Simulation summary

At the r2SCAN+rVV10 level, the Pd$_2$La$_2$O$_5$(100) surface [P4$_2$/m, #84] shows an ionization potential of 4.67 eV.
At the r2SCAN+rVV10 level, the Ca$_3$BN$_3$(110) surface [P4/mmm, #123] shows an ionization potential of 2.79 eV.
At the r2SCAN+rVV10 level, the YF$_3$(100) surface [Pm$\bar{3}$m, #221] shows an ionization potential of 9.40 eV.
At the r2SCAN+rVV10 level, the Pd$_2$S$_3$(001) surface [Pmmn, #59] shows an ionization potential of 5.11 eV.